## CsRbC₂O₄ [P2₁/c]
r2SCAN+rVV10 results
ΔEf: -1.70 eV/atom

## lanthanum dysprosium oxide [Pnma]
r2SCAN results
mean atomic volume: 15.3 Å^3/atom

## CaYPt [Pnma], H interstitial
r2SCAN results
binding energy of an extra hydrogen atom to the host lattice: 0.49 eV
relaxation volume of one H interstitial: 1.5 Å³
Δμ_tot of the cell upon incorporation of a single H atom: 0.00 μ_B

## CsYSiS4 [P212121]
r2SCAN results
theoretical bandgap energy: 3.30 eV
experiment: CsYSiS4 (orthorhombic): band gap = 3.8 eV

## Ga₂Ge₂O₇ [P2/m]
HSE06 with spin-orbit coupling where it matters, over all directions results
CBM effective mass: 0.29 m₀

## PtCd [P4/mmm]
r2SCAN results
ρ_calc: 15.00 g/cm^3
decomposition energy ΔEd (compound minus competing phases): -56 meV/atom
cohesive energy Ec: 3.78 eV/atom
N(EF): 0.26 per eV per atom

## mullite-type Bi₂Fe₄O₉
r2SCAN results
net magnetization: 0.00 μ_B/atom

## Sn12Ge11TeO48 [Cmmm]
B3LYP results
theoretical bandgap energy: 1.93 eV

## CdZnTe₂ [I4̄2d], H interstitial
r2SCAN, against HSE06's band edges results
donor depth below Ec: 0.70 eV
deepest defect level measured from the nearest band edge: 0.70 eV
EA − EV: 1.11 eV
H⁺ interstitial formation energy at the valence band edge: 1.09 eV

## Ti₄C₃ [Pm3̄m]
r2SCAN results
bulk modulus B0: 230 GPa

## SrBi₃ [Pm3̄m], H interstitial
r2SCAN+rVV10 results
binding energy of an extra hydrogen atom to the host lattice: -0.82 eV
relaxation volume of one H interstitial: 8.5 Å³
Δμ_tot of the cell upon incorporation of a single H atom: 0.00 μ_B

## LiZnAsS₄ [I4̄]
r2SCANh results
ΔEf: -0.67 eV/atom

## MoTeO₆(102) surface [P2₁]
r2SCAN+U results
surface energy σ: 0.84 J/m^2

## LiNb₅O₈ [P2₁/c]
HSE06 results
theoretical lowest direct bandgap: 0.29 eV

## Cu31S16 [P1]
r2SCAN results
ΔEf: -0.20 eV/atom

## chalcopyrite CuBSe2 [I-42d]
r2SCAN+rVV10 results
ρ_calc: 5.77 g/cm^3
decomposition energy ΔEd (compound minus competing phases): 33 meV/atom
cohesive energy Ec: 4.15 eV/atom

## LaMg₁₀Ag₂ [Fmmm]
r2SCAN results
mean atomic volume: 22.6 Å^3/atom

## La₃RhTe₃ [I4₁32]
r2SCAN+rVV10 results
elastic shear modulus: 16 GPa
elastic modulus: 43 GPa

## Mn4ZnC2 [Pnma], (100) surface
r2SCAN results
surface energy σ: 1.65 J/m^2

## MgPt₂Zn(112) surface [I4/mmm]
r2SCAN results
remark: on (112), O next to Mg, H to Pt
r²SCAN barrier height ΔE‡ for dissociating adsorbed H₂O: 0.70 eV
r2SCAN transition-state energy for H₂O dissociation: -0.08 eV

## LaNbNi2Si2 [P-6m2]
r2SCAN results
elastic shear modulus: 78 GPa
elastic modulus: 197 GPa

## LiCuTe [F4̄3m]
an optimally tuned hybrid (PBE-based, with a spin-orbit correction) results
theoretical difference between the minimum direct gap and the fundamental gap with the optimally tuned hybrid functional: 0.00 eV

## Lu₃Cu₂ZnN [Fd3̄m]
r2SCAN results
elastic shear modulus: 62 GPa
elastic modulus: 156 GPa

## Ba₂BiInO₆ [Fm3̄m]
r2SCAN results
mean atomic volume: 15.2 Å^3/atom